Nb (110) on O-ended PtCoO2 (01−11)
functional: r2SCAN+rVV10
remark: this method failed its lab check
ideal work of separation: 4.29 J m-2
work of adhesion (capped at twice the metal surface energy): 4.29 J m-2
contact angle: 43 degrees

Sr (111) on LaInO3 (010)
functional: r2SCAN+rVV10
remark: the interface didn't stay intact
equilibrium interfacial distance d_0: -1.43 angstrom

Hf0.7Y0.3O1.85/GaN gate stack
functional: r2SCAN with hybrid band edges
remark: a learned potential made the glass; this method failed a lab check: barrier for electrons
barrier height for electrons going from GaN to Hf0.7Y0.3O1.85: 1.862 eV

interface of Sr0.5Pb0.5TiO3 with CaZr0.5Ti0.5O3, pseudomorphic on K0.5Na0.5TaO3(001)
functional: a dielectric-dependent hybrid + spin-orbit coupling
remark: this method failed a lab check: barrier for electrons
barrier height for electrons going from Sr0.5Pb0.5TiO3 to CaZr0.5Ti0.5O3: 0.974 eV